First-principles data

Calculations on TaRh [P4/mmm] with PET-OMAD-S (machine-learned potential) yield a formation energy of -0.5 eV/atom.
With MACE-MPA-0 (machine-learned potential), we obtain for the Ca-Ir-Al compound CaIr2Al9 [No. 191] a formation energy of -0.5 eV/atom.
Experimentally, BaSiO3 (P212121) has a formation enthalpy of -1623.6 kJ/mol (298 K). Calculations on 9R perovskite BaSiO3 with DFT-r2SCAN yield a formation energy of -3.0 eV/atom.
With SevenNet-0 (machine-learned potential), we obtain for Sr2Cu2ZnO2S2 [I4/mmm] a formation energy of -1.5 eV/atom.
With r2SCAN+SOC, we obtain for the Sr-Mg-In compound Sr4MgIn3 [No. 166] (remark: doubtful: it includes the strain energy of another functional's geometry) a formation energy of -0.4 eV/atom.
Calculations on a sheet of Hf2VS4Te2 [C2/m] (1 layer) with rVV10 yield a formation energy of -1.0 eV/atom.
With MS0, we obtain for BaInTeO6 [No. 149] (remark: doubtful: it includes the strain energy of another functional's geometry) a formation energy of -1.7 eV/atom.
Calculations on Y4HfZrAs5P [No. 8] with MACE-MPA-0 (machine-learned potential) yield a formation energy of -1.4 eV/atom.
Calculations on CaB2SiO6 [No. 148] with DFT-r2SCAN yield a formation energy of -2.9 eV/atom.
With r2SCAN+SOC, we obtain for Ti2IrGe2 (titanium iridium germanide) [No. 128] (remark: doubtful: it includes the strain energy of another functional's geometry) a formation energy of -0.7 eV/atom.
With r2SCAN+D3(BJ), we obtain for Ti3Br2Cl4 [No. 1] a formation energy of -1.7 eV/atom.
With TPSS, we obtain for the Y-Zr-Al compound YZr3Al8 [No. 156] (remark: doubtful: it includes the strain energy of another functional's geometry) a formation energy of -0.5 eV/atom.
Calculations on SnSi3Ge4C8 [No. 42] with DFT-HSE06 yield a formation energy of 0.2 eV/atom.
With DFT-r2SCAN, we obtain for the W-Mo compound W8Mo [No. 139] a formation energy of 0.0 eV/atom.
Calculations on W2VReS8 (tungsten vanadium rhenium sulfide) [No. 44] with rVV10 yield a formation energy of -0.9 eV/atom.
With PET-MAD-S 1.6 (machine-learned potential), we obtain for ScTiPd3Au4 [Cm] a formation energy of -0.6 eV/atom.